Calculated properties

We ran OFR2 on SrRuHgH6 [R3m, no. 160] and found that its volume is 11 A^3/atom. When ZnIn2SnP4 [I-42m] is calculated with HSE12s, the volume is 24 A^3/atom. We ran DFT-PBEsol on PbTl2Se2O8 [R-3m, no. 166] and found that its volume is 16 A^3/atom. We ran DFT-PBEsol on MoWO5 [Amm2, no. 38] and found that its volume is 13 A^3/atom. We ran MACE-MPA-0 (machine-learned potential) on Na2ScO6Br [R-3, no. 148] and found that its volume is 12 A^3/atom. We ran hybrid DFT (HSE06) on ZrTiPbS2 [Cmcm, no. 63] and found that its volume is 21 A^3/atom. We ran MACE-MPA-0 (machine-learned potential) on Ba4Sn3O10 [I4/mmm, no. 139] and found that its volume is 16 A^3/atom. We ran GAM on ordered In0.5Al0.5Bi [I-42d, no. 122] and found that its volume is 39 A^3/atom. We ran DFT-PBEsol on Be3CdSe2Te2 [C2, no. 5] and found that its volume is 22 A^3/atom. We ran DFT-PBEsol on BaPt4Cd [F-43m] and found that its volume is 19 A^3/atom. When Ta2AuSi [P4/mmm, no. 123] is calculated with HSEsol, the volume is 16 A^3/atom. When SnHgS2 [P3m1] is calculated with hybrid DFT (HSE06) (remark: doubtful: it relaxed to a cell whose proportions differ from the given one's by over 8%), the volume is 30 A^3/atom.